DFT results

Crystal, Symmetry, lab value, Functional, Formation enthalpy [eV/atom]
BiFeO3, Pnma, -, r2SCAN+U, -1.44
fergusonite yttrium niobate, -, -, PBEsol, -3.25
As1 Co1 Sb1, Fdd2, -, PBE, -0.26
TaNbO5, Cc, -, r2SCAN+rVV10, -3.03
Be3O2F2, P-4m2, -, r2SCAN+rVV10, -3.19
manganese chromate, Cmcm, -, PBE+U, -1.94
Ge3 Mg2 Mn2 Sr2, I4mm, -, r2SCAN, -0.48
mercury selenide, R-3c, "HgSe (α, F-43m): formation enthalpy -57 kJ/mol, or -0.295 eV/atom (298.15 K, evaluated from vapour pressure, emf and solubility data)", r2SCAN+rVV10, -0.10